First-principles data

Compound  Case  Method  Remark  Favoured charge state with the Fermi energy at the 4H-SiC VBM [e]  Defect charge state with the Fermi level at the conduction band edge of 4H-SiC [e]
a Si vacancy near the interface of SiO2 on 4H-SiC(11-20)  2.2 Å into the 4H-SiC from interface 2, at a site bonded to 4 C  HSE06  one site in one model; shallow levels aren't counted; the defect moves or rebonds away from this site; includes a wider rearrangement of the stack  2  -1